DFT results

HSE06 on r²SCAN geometries predicts that an O atom (neighbours Ga at 1.90 Å (which has 4 O), In at 2.11 Å (5 O), In at 2.13 Å (5 O); 2.66 Å from the defect) at an O vacancy holding one H (charge -1; as H on metal; the missing O was bonded to 1 In, 1 Ga and 1 Zn; nearest metals In at 1.8 Å, Zn at 1.9 Å, Ga at 2.1 Å, In at 2.7 Å and In at 3.5 Å) in amorphous InGaZnO4 (remark: such values missed their lab check; a learned potential made the glass; it may ionize in a larger cell; metals trap two of the electrons, and in HSE06 such forms are almost never as stable as charge +1) has a ¹⁷O C_Q of 3.83 MHz and an asymmetry parameter of the nuclear quadrupole interaction of 0.53.